Calculated properties

According to r2SCAN, Mo_Si at the C core of the 90° Shockley partial dislocation in SiC (F-43m) (Burgers vector 1/6⟨112⟩, line along ⟨110⟩, glide plane (111), core structure: glide set, with the double-period reconstruction, one defect per 12.3 Å of line) (remark: this method missed its lab check in Si) has a binding energy to the dislocation (positive = attractive) for a mid-gap Fermi level, charge state 0 at the core and +1 in the bulk of 1.66 eV, a segregation energy to the dislocation for charge state +1, sign chosen so that positive means attraction of 1.17 eV and a segregation energy to the dislocation for charge state 0, sign chosen so that positive means attraction of 1.74 eV.
At the r2SCAN level, Au_i at the interstitial-type Frank partial in Si (Fd-3m) (Burgers vector 1/3⟨111⟩, line along ⟨110⟩, fault plane (111), core structure: 5/7 ring, with every atom fourfold, one defect per 15.4 Å of line) (remark: this method missed its lab check) shows a segregation energy to the dislocation with EF at VBM + 0.16 eV, sign chosen so that positive means attraction of 2.05 eV and a segregation energy to the dislocation with EF at VBM + 0.42 eV, sign chosen so that positive means attraction of 2.13 eV.
At the HSE06 on r2SCAN geometries level, Cd on Ga's site at the Ga core of the 30° Shockley partial in GaAs (F-43m) (Burgers vector 1/6⟨112⟩, line along ⟨110⟩, glide plane (111), core structure: glide set, with its core atoms paired along the line, one defect per 16.0 Å of line) (remark: the same calculation in r2SCAN missed its lab check in Si; includes the potential of a charged line, which depends on the cell) shows a segregation energy to the dislocation with EF at VBM + 0.42 eV, sign chosen so that positive means attraction of 0.91 eV and a segregation energy to the dislocation with EF at VBM + 1.27 eV, sign chosen so that positive means attraction of 0.22 eV.
According to HSE06 on r2SCAN geometries, Ni on In's site at the In core of the 90° Shockley partial in InP (F-43m) (Burgers vector 1/6⟨112⟩, line along ⟨110⟩, glide plane (111), core structure: glide set, with the double-period reconstruction, one defect per 16.7 Å of line) (remark: the same calculation in r2SCAN missed its lab check in Si) has a segregation energy to the dislocation for charge state 0, sign chosen so that positive means attraction of 1.30 eV.
At the HSE06 on r2SCAN geometries level, a missing gallium atom at the antimony-terminated core of the 90° Shockley partial in gallium antimonide (GaSb) (F-43m) (Burgers vector 1/6⟨112⟩, line along ⟨110⟩, glide plane (111), core structure: glide set, with the double-period reconstruction, one defect per 17.3 Å of line) (remark: the same calculation in r2SCAN missed its lab check in Si; includes the potential of a charged line, which depends on the cell; an electronic state is unsure) shows a segregation energy to the dislocation with EF at VBM + 0.1 eV, sign chosen so that positive means attraction of 1.23 eV and a segregation energy to the dislocation with EF at VBM + 0.58 eV, sign chosen so that positive means attraction of 1.62 eV.
According to r2SCAN, Cu_Al at the Al core of the 30° Shockley partial dislocation in aluminum arsenide (AlAs) (F-43m) (Burgers vector 1/6⟨112⟩, line along ⟨110⟩, glide plane (111), core structure: glide set, with its core atoms paired along the line, one defect per 16.1 Å of line) (remark: this method missed its lab check in Si) has a binding energy to the dislocation (positive = attractive) for a mid-gap Fermi level, charge state 0 at the core and -1 in the bulk of 1.42 eV, a segregation energy to the dislocation for charge state +1, sign chosen so that positive means attraction of 2.56 eV and a segregation energy to the dislocation for charge state 0, sign chosen so that positive means attraction of 1.91 eV.
At the r2SCAN on PBEsol geometries level, substitutional W on the Nb site at the 1/2⟨111⟩ screw dislocation in Nb (Im-3m) (Burgers vector 1/2⟨111⟩, line along ⟨111⟩, one defect per 8.5 Å of line) (remark: this method missed its lab check in other metals; only the best place tried, as it's hardly bound or is repelled) shows an Eb to the dislocation, positive if attractive of -0.02 eV.
According to r2SCAN, Ni_i at the threading screw dislocation (b = c) in aluminum nitride (AlN) (P63mc) (Burgers vector [0001], line along [0001], lowest core structure found, one defect per 10.0 Å of line) (remark: this method missed its lab check in Si) has a segregation energy to the dislocation with EF at VBM + 1.18 eV, sign chosen so that positive means attraction of 5.38 eV and a segregation energy to the dislocation with EF at VBM + 3.33 eV, sign chosen so that positive means attraction of 6.35 eV.